Relaxed structures from a DFT study of Li on Al's site in Ga7AlAs8 (F-43m)

They can include metastable forms and reference structures, such as a clean host or a free molecule. Learned potentials proposed many of the starting structures, and made any amorphous part.

A periodic cell (Al3As32Ga28Li, charge -2), relaxed in r2SCAN:
64
Lattice="0 11.3396 0 -11.3396 0 0 0 0 11.3396" pbc="T T T"
Al -0.007 5.668 0.006
Al -5.669 11.328 0.005
As -7.083 1.41 1.399
As -1.417 1.415 1.416
As -4.249 4.25 1.423
As -9.926 4.252 1.399
As -7.085 7.087 1.424
As -1.418 7.079 1.417
As -9.921 9.919 1.416
As -4.257 9.918 1.417
Ga -8.498 0.002 2.834
Ga -11.334 2.838 2.834
Ga -5.715 2.852 2.843
Ga -8.484 5.621 2.843
Ga -11.337 8.497 2.837
Ga -2.838 11.337 2.837
Ga -2.869 5.719 2.867
Ga -5.615 8.467 2.868
As -4.25 1.43 4.249
As -1.423 4.25 4.248
As -7.056 4.28 4.249
As -7.086 9.913 4.248
As -9.937 1.4 4.256
As -4.31 7.026 4.309
As -9.906 7.085 4.25
As -1.417 9.917 4.256
Ga -8.475 2.861 5.596
Ga -2.869 8.468 5.615
Ga -5.666 -0.001 5.664
Ga -2.844 2.852 5.714
Li -5.71 5.626 5.71
Ga -11.337 5.67 5.665
Ga -8.483 8.491 5.714
Al -0.006 11.329 5.668
As -7.073 1.442 7.073
As -1.4 1.41 7.083
As -9.893 4.263 7.073
As -4.249 4.281 7.055
As -7.056 7.086 7.055
As -1.423 7.087 7.084
As -9.924 9.935 7.083
As -4.249 9.914 7.085
Ga -8.486 0.016 8.485
Ga -2.835 0.002 8.498
Ga -11.32 2.851 8.484
Ga -5.596 2.861 8.474
Ga -2.843 5.621 8.483
Ga -8.475 5.74 8.475
Ga -11.335 8.501 8.497
Ga -5.714 8.491 8.482
As -9.913 1.424 9.913
As -4.256 1.4 9.936
As -7.073 4.263 9.893
As -1.4 4.252 9.924
As -9.936 7.08 9.936
As -4.251 7.084 9.905
As -7.084 9.935 9.923
As -1.416 9.919 9.921
Ga -11.333 0.003 11.333
Ga -2.835 2.838 11.334
Ga -8.485 2.851 11.32
Ga -5.666 5.67 11.336
Ga -8.497 8.501 11.334
Ga -2.839 8.497 11.336

A periodic cell (Al7As64Ga56Li, charge -2), relaxed in r2SCAN:
128
Lattice="-11.3396 0 11.3396 0 11.3396 11.3396 -11.3396 11.3396 0" pbc="T T T"
As -1.418 1.419 1.418
As -4.25 4.254 1.406
As -7.087 7.09 1.405
As -9.922 9.923 1.419
Ga -5.662 2.834 2.831
Ga -8.506 5.677 2.83
As -7.087 9.935 4.249
As -4.253 1.408 4.253
As -7.087 4.254 4.25
As -1.405 4.254 4.25
As -9.932 7.089 4.251
As -4.251 7.09 4.251
As -12.748 9.933 4.261
As -9.929 12.751 4.262
Ga -8.506 2.833 5.674
Ga -2.831 2.834 5.663
Al -5.668 5.671 5.668
Ga -8.505 8.509 5.662
Al -11.338 11.341 5.667
As -7.086 1.408 7.086
As -9.931 4.253 7.087
As -4.251 4.254 7.087
As -12.778 7.087 7.084
As -7.085 7.089 7.085
As -1.405 7.09 7.087
As -15.592 9.898 7.086
As -9.92 9.923 7.086
As -4.249 9.934 7.087
As -12.755 12.758 7.086
As -7.084 12.778 7.084
As -9.898 15.595 7.086
Ga -5.673 2.833 8.506
Ga -8.505 5.666 8.506
Ga -2.83 5.677 8.506
Ga -11.347 8.493 8.491
Ga -5.662 8.509 8.506
Ga -14.184 11.33 8.491
Ga -8.491 11.349 8.491
Ga -11.328 14.187 8.492
As -9.921 1.421 9.921
As -12.749 4.263 9.929
As -7.086 4.253 9.932
As -15.592 7.087 9.897
As -9.921 7.089 9.922
As -4.251 7.088 9.933
As -18.419 9.933 9.929
As -12.757 9.92 9.919
As -7.086 9.923 9.921
As -1.418 9.923 9.922
As -15.59 12.757 9.922
As -9.918 12.759 9.919
As -4.262 12.752 9.929
As -12.755 15.593 9.921
As -7.085 15.595 9.898
As -9.931 18.419 9.931
Ga -11.339 0.003 11.339
Al -11.338 5.668 11.338
Ga -14.185 8.493 11.328
Ga -8.49 8.493 11.349
Al -17.012 11.342 11.338
Ga -11.336 11.339 11.338
Al -5.666 11.341 11.338
Ga -14.184 14.187 11.348
Ga -8.491 14.187 11.329
Al -11.339 17.013 11.339
Ga -19.849 14.171 11.352
Ga -17.007 17.009 11.365
Ga -14.169 19.851 11.352
As -9.929 4.262 12.749
As -4.26 9.932 12.748
As -18.416 12.752 12.748
As -12.748 18.418 12.748
As -12.754 7.089 12.754
As -7.083 7.086 12.779
As -15.589 9.925 12.754
As -9.918 9.919 12.759
As -12.757 12.758 12.757
As -7.085 12.758 12.756
As -15.59 15.593 12.781
As -9.92 15.593 12.755
Ga -14.17 5.667 14.171
Ga -17.012 8.51 14.169
Ga -11.328 8.492 14.186
Ga -14.185 11.349 14.185
Ga -8.49 11.33 14.186
Ga -19.85 11.355 14.168
Ga -22.665 14.169 14.168
Ga -17.067 14.202 14.201
Ga -11.347 14.187 14.184
Ga -19.816 16.951 14.2
Ga -14.2 17.071 14.201
Ga -16.947 19.818 14.2
Ga -11.353 19.851 14.169
Ga -14.169 22.668 14.169
As -9.897 7.087 15.593
As -12.754 9.924 15.59
As -7.085 9.898 15.593
As -15.591 12.781 15.591
As -9.921 12.757 15.59
As -18.398 15.621 15.62
As -12.779 15.593 15.591
As -15.619 18.4 15.62
Ga -14.199 19.818 16.948
Ga -14.169 8.51 17.013
Al -11.338 11.342 17.012
Ga -17.007 11.364 17.007
Ga -19.815 14.201 16.95
Ga -22.653 17.011 17.009
Li -17.018 17.015 17.015
Ga -11.363 17.01 17.007
Ga -17.008 22.653 17.009
Ga -14.201 14.203 17.067
Ga -19.819 19.82 17.07
As -9.93 9.933 18.419
As -12.749 12.752 18.416
As -15.621 15.623 18.396
As -18.402 18.403 18.402
Ga -14.167 11.355 19.85
Ga -16.95 14.202 19.815
Ga -11.352 14.171 19.849
Ga -14.2 16.952 19.815
Ga -19.819 17.071 19.819
Ga -17.069 19.82 19.819
Ga -19.85 22.67 19.85
Ga -22.666 19.853 19.85
Ga -14.167 14.17 22.665
Ga -17.008 17.011 22.653
Ga -19.85 19.853 22.666

A periodic cell (Al3As32Ga28Li, charge -2), relaxed in HSE06:
64
Lattice="0 11.3396 0 -11.3396 0 0 0 0 11.3396" pbc="T T T"
Al -0.007 5.668 0.006
Al -5.669 11.328 0.005
As -7.083 1.41 1.399
As -1.417 1.415 1.416
As -4.249 4.25 1.423
As -9.926 4.252 1.399
As -7.085 7.087 1.424
As -1.418 7.079 1.417
As -9.921 9.919 1.416
As -4.257 9.918 1.417
Ga -8.498 0.002 2.834
Ga -11.334 2.838 2.834
Ga -5.715 2.852 2.843
Ga -8.484 5.621 2.843
Ga -11.337 8.497 2.837
Ga -2.838 11.337 2.837
Ga -2.869 5.719 2.867
Ga -5.615 8.467 2.868
As -4.25 1.43 4.249
As -1.423 4.25 4.248
As -7.056 4.28 4.249
As -7.086 9.913 4.248
As -9.937 1.4 4.256
As -4.31 7.026 4.309
As -9.906 7.085 4.25
As -1.417 9.917 4.256
Ga -8.475 2.861 5.596
Ga -2.869 8.468 5.615
Ga -5.666 -0.001 5.664
Ga -2.844 2.852 5.714
Li -5.71 5.626 5.71
Ga -11.337 5.67 5.665
Ga -8.483 8.491 5.714
Al -0.006 11.329 5.668
As -7.073 1.442 7.073
As -1.4 1.41 7.083
As -9.893 4.263 7.073
As -4.249 4.281 7.055
As -7.056 7.086 7.055
As -1.423 7.087 7.084
As -9.924 9.935 7.083
As -4.249 9.914 7.085
Ga -8.486 0.016 8.485
Ga -2.835 0.002 8.498
Ga -11.32 2.851 8.484
Ga -5.596 2.861 8.474
Ga -2.843 5.621 8.483
Ga -8.475 5.74 8.475
Ga -11.335 8.501 8.497
Ga -5.714 8.491 8.482
As -9.913 1.424 9.913
As -4.256 1.4 9.936
As -7.073 4.263 9.893
As -1.4 4.252 9.924
As -9.936 7.08 9.936
As -4.251 7.084 9.905
As -7.084 9.935 9.923
As -1.416 9.919 9.921
Ga -11.333 0.003 11.333
Ga -2.835 2.838 11.334
Ga -8.485 2.851 11.32
Ga -5.666 5.67 11.336
Ga -8.497 8.501 11.334
Ga -2.839 8.497 11.336

A periodic cell (Al3As32Ga28Li, charge -1, net moment 1 μB), relaxed in HSE06 with forces of up to 0.13 eV/Å left:
64
Lattice="0 11.3396 0 -11.3396 0 0 0 0 11.3396" pbc="T T T"
Al -0.007 5.677 0.009
Al -5.659 11.329 0.009
As -7.086 1.413 1.405
As -1.415 1.416 1.413
As -9.922 4.249 1.404
As -4.242 4.26 1.415
As -7.077 7.094 1.415
As -1.422 7.081 1.416
As -9.92 9.92 1.414
As -4.255 9.914 1.417
Ga -8.491 0.001 2.84
Ga -11.335 2.844 2.839
Ga -5.671 2.851 2.841
Ga -8.485 5.664 2.841
Ga 0 8.504 2.835
Ga -2.832 11.336 2.834
Ga -2.864 5.725 2.874
Ga -5.611 8.471 2.874
As -9.938 1.398 4.249
As -7.091 4.245 4.225
As -1.426 4.251 4.249
As -7.084 9.91 4.249
As -4.242 1.421 4.253
As -4.325 7.011 4.314
As -9.914 7.094 4.253
As -1.42 9.916 4.253
Ga -8.487 2.849 5.626
Ga -2.869 8.466 5.613
Ga -5.667 0.002 5.666
Ga -2.83 2.847 5.716
Li -5.718 5.617 5.712
Ga -11.334 5.669 5.666
Ga -8.488 8.505 5.716
Al -0.008 11.327 5.669
As -4.258 4.263 7.046
As -7.072 7.078 7.045
As -7.074 1.436 7.079
As -1.397 1.405 7.087
As -9.9 4.262 7.079
As -1.425 7.086 7.078
As -9.93 9.938 7.087
As -4.25 9.91 7.077
Ga -8.488 0.016 8.491
Ga -2.832 0.001 8.499
Ga -11.32 2.849 8.491
Ga -5.599 2.857 8.48
Ga -2.844 5.634 8.474
Ga -8.478 5.737 8.48
Ga -11.334 8.505 8.499
Ga -5.702 8.492 8.474
As -9.912 1.424 9.917
As -4.254 1.398 9.934
As -7.073 4.263 9.889
As -1.404 4.251 9.919
As -9.938 7.081 9.934
As -4.255 7.081 9.896
As -7.084 9.932 9.919
As -1.418 9.918 9.92
Ga -11.329 0.006 11.335
Ga -2.831 2.841 11.334
Ga -8.478 2.858 11.322
Ga -5.666 5.67 11.332
Ga -8.496 8.505 11.333
Ga -2.837 8.498 11.334

A periodic cell (Al3As32Ga28Li, charge -2), relaxed in DD-RSH-CAM:
64
Lattice="0 11.3396 0 -11.3396 0 0 0 0 11.3396" pbc="T T T"
Al -0.006 5.668 0.005
Al -5.668 11.328 0.004
As -7.078 1.404 1.394
As -1.416 1.415 1.416
As -9.932 4.257 1.394
As -4.249 4.25 1.422
As -7.085 7.087 1.423
As -1.414 7.073 1.413
As -9.921 9.92 1.415
As -4.263 9.922 1.412
Ga -8.499 0.002 2.835
Ga -11.335 2.837 2.835
Ga -5.716 2.852 2.843
Ga -8.484 5.62 2.843
Ga -11.338 8.497 2.837
Ga -2.837 11.336 2.837
Ga -2.87 5.719 2.868
Ga -5.616 8.467 2.869
As -4.248 1.431 4.247
As -1.423 4.251 4.248
As -9.905 7.086 4.249
As -7.086 9.914 4.248
As -9.94 1.396 4.259
As -7.051 4.285 4.255
As -4.313 7.022 4.313
As -1.413 9.922 4.262
Ga -8.475 2.86 5.596
Ga -2.87 8.467 5.616
Ga -5.666 0 5.664
Ga -2.844 2.852 5.715
Li -5.71 5.627 5.71
Ga -11.336 5.67 5.664
Ga -8.483 8.492 5.714
Al -0.006 11.329 5.668
As -7.073 1.442 7.072
As -1.396 1.404 7.078
As -9.893 4.263 7.072
As -4.255 4.285 7.05
As -7.051 7.08 7.05
As -1.423 7.087 7.083
As -9.93 9.94 7.078
As -4.249 9.915 7.084
Ga -8.486 0.015 8.485
Ga -2.836 0.001 8.499
Ga -11.321 2.851 8.484
Ga -5.597 2.861 8.474
Ga -2.843 5.62 8.483
Ga -8.476 5.739 8.475
Ga -11.335 8.5 8.497
Ga -5.715 8.491 8.482
As -9.912 1.425 9.912
As -4.26 1.396 9.939
As -7.072 4.263 9.893
As -1.395 4.256 9.931
As -9.939 7.077 9.939
As -4.25 7.085 9.904
As -7.08 9.94 9.929
As -1.416 9.92 9.921
Ga -11.333 0.003 11.333
Ga -2.836 2.837 11.334
Ga -8.484 2.851 11.321
Ga -5.666 5.67 11.337
Ga -8.498 8.5 11.335
Ga -2.839 8.497 11.337

A periodic cell (Al3As32Ga28Li, charge -1, net moment 1 μB), relaxed in DD-RSH-CAM with forces of up to 0.11 eV/Å left:
64
Lattice="0 11.3396 0 -11.3396 0 0 0 0 11.3396" pbc="T T T"
Al -0.008 5.676 0.01
Al -5.66 11.328 0.01
As -7.083 1.413 1.402
As -1.415 1.416 1.413
As -9.923 4.253 1.402
As -4.241 4.26 1.416
As -7.077 7.095 1.416
As -1.421 7.078 1.415
As -9.919 9.92 1.414
As -4.258 9.915 1.416
Ga -8.491 0.002 2.84
Ga -11.334 2.844 2.839
Ga -5.67 2.852 2.842
Ga -8.484 5.665 2.842
Ga 0 8.504 2.835
Ga -2.832 11.337 2.835
Ga -2.867 5.725 2.877
Ga -5.611 8.469 2.876
As -7.084 4.252 4.23
As -1.426 4.252 4.248
As -7.084 9.909 4.248
As -9.941 1.395 4.253
As -4.242 1.421 4.253
As -4.334 7.002 4.323
As -9.914 7.094 4.253
As -1.419 9.917 4.255
Ga -8.486 2.85 5.625
Ga -2.872 8.463 5.612
Ga -5.668 0.002 5.666
Ga -2.831 2.848 5.715
Li -5.721 5.614 5.715
Ga -11.334 5.669 5.666
Ga -8.488 8.505 5.715
Al -0.009 11.326 5.669
As -4.262 4.269 7.039
As -7.066 7.074 7.039
As -7.073 1.438 7.079
As -1.394 1.404 7.084
As -9.898 4.263 7.079
As -1.425 7.087 7.077
As -9.931 9.941 7.084
As -4.249 9.91 7.076
Ga -8.487 0.018 8.491
Ga -2.832 0.002 8.498
Ga -11.318 2.849 8.491
Ga -5.598 2.859 8.479
Ga -2.845 5.635 8.473
Ga -8.477 5.738 8.478
Ga -11.334 8.504 8.499
Ga -5.701 8.491 8.473
As -9.912 1.424 9.918
As -4.258 1.395 9.937
As -7.073 4.263 9.886
As -1.402 4.255 9.92
As -9.941 7.077 9.937
As -4.255 7.08 9.896
As -7.081 9.934 9.92
As -1.418 9.918 9.92
Ga -11.329 0.006 11.335
Ga -2.831 2.841 11.334
Ga -8.477 2.859 11.32
Ga -5.666 5.67 11.332
Ga -8.495 8.505 11.333
Ga -2.838 8.498 11.334
